Computed values

| crystal | space group | functional | G [GPa] | tensile modulus [GPa] |
|---|---|---|---|---|
| copper molybdenum oxide (Cu2MoO5) | No. 12 | r²SCAN+U | 23 | 62 |